Computed values

- Al7P4As3 (R3m): HSE06 hybrid DFT calculated smallest valence-to-conduction band gap at the same k-point 2.940 eV
- Sn2Zn5S7 (R3m): HSE06 hybrid DFT calculated smallest valence-to-conduction band gap at the same k-point 0.834 eV